Simulation summary

## β-AlGaO3/β-Al1.25In0.25Ga0.5O3 on β-Al1.25In0.25Ga0.5O3(010)
a dielectric-dependent hybrid with spin–orbit coupling results
electron barrier from the first layer into the second: -0.370 eV
calculated first layer's gap: 6.285 eV
calculated second layer's gap: 6.031 eV

## WSe2 in bilayer form
r2SCAN+rVV10 results
remark: this method failed a lab check: work of separation
work of separation: 0.354 J/m²

## P63mc BeO(11-20) on Pm-3m Ca3SnO(110)
r2SCAN+rVV10 with HSE06 band edges results
valence offset (film less substrate): -5.96 eV
conduction offset (film less substrate): 3.40 eV

## film of TaPd2 on ZnTe(001)
r²SCAN results
interface energy: 0.95 J/m²

## cubic SiC2N4(100) with a tetragonal Ba2SnO4(001) overlayer
r2SCAN+rVV10 results
work of separation: 0.64 J/m²
shortest distance across: 1.58 Å
interface dipole: -2.60 eV

## Ia-3 Y2O3(110) on R3m InSe(0001)
r2SCAN+rVV10 results
work of separation: 0.37 J/m²
shortest distance across: 2.83 Å
interface dipole: -0.37 eV

## film of crystalline NiOs on amorphous HfO2, with 2 interfacial O atoms per nm²
r²SCAN results
remark: a learned potential made the glass; this method failed its lab check
effective work function: 4.889 eV

## film of Os on AlP(001)
r²SCAN results
interface energy: 1.87 J/m²

## Pt(001) on Sr-ended SrHfO3(010) (orthorhombic perovskite structure)
r2SCAN+rVV10 results
spacing: 2.38 Å

## C2/m TiO(20-1) on F-43m ZnTe(110)
r2SCAN+rVV10 with HSE06 band edges results
remark: this method failed a lab check: a barrier's change between two metals on one substrate
electron barrier: 0.58 eV
hole barrier: 1.45 eV

## film of Ti on Cd2SeTe(110)
r²SCAN results
interface energy: -0.14 J/m²

## I-42d MgGeP2(100) on F-43m AlP(100), fit 2
r2SCAN+rVV10 with HSE06 band edges results
remark: not checked against measurements
valence offset (film less substrate): 0.22 eV
conduction offset (film less substrate): 0.05 eV